amorphous Ca0.7Si0.3O1.3 on Ga2AsP
functional: r²SCAN with hybrid band edges
remark: a learned potential made the glass; this method failed its lab check
conduction band discontinuity (barrier for electrons): 1.758 eV
valence band discontinuity (barrier for holes): 2.765 eV

GdTaO4 (001) covered by HfMo2 (100)
functional: r²SCAN+rVV10 with HSE06 band edges
remark: this method failed a lab check: a barrier's change between two metals on one substrate; 4f levels left out
Ec − EF at the interface: 1.38 eV
EF − Ev at the interface: 4.22 eV

Si2N2O (100) covered by LaCd (111)
functional: r²SCAN+rVV10 with HSE06 band edges
remark: this method failed a lab check: a barrier's change between two metals on one substrate
Ec − EF at the interface: 2.92 eV
EF − Ev at the interface: 3.73 eV

Rh2Sb on SiGe(001)
functional: r²SCAN with HSE06 band edges
remark: this method failed its lab check
Ec − EF at the interface: 0.80 eV
EF − Ev at the interface: 0.24 eV

Te2O5 (001) covered by RuAl (110)
functional: r²SCAN+rVV10 with HSE06 band edges
remark: this method failed a lab check: a barrier's change between two metals on one substrate
Ec − EF at the interface: 0.61 eV
EF − Ev at the interface: 2.73 eV

NbSi2/GaSb (001)
functional: r²SCAN with HSE06 band edges
remark: this method failed a lab check: a barrier's change between two contacts on one III–V crystal; this method failed a lab check: a barrier's change between two nitrides or other such compounds on Si or Ge
Ec − EF at the interface: 0.48 eV
EF − Ev at the interface: 0.06 eV

SiGe3 with an a-Ta0.8Al0.2O2.3 overlayer
functional: r²SCAN with hybrid band edges
remark: a learned potential made the glass; this method failed its lab check
conduction band discontinuity (barrier for electrons): 1.413 eV
valence band discontinuity (barrier for holes): 3.435 eV

BeTe (110) covered by ZrRh3 (110)
functional: r²SCAN+rVV10 with HSE06 band edges
remark: this method failed a lab check: a barrier's change between two metals on one substrate
Ec − EF at the interface: 1.45 eV
EF − Ev at the interface: 0.93 eV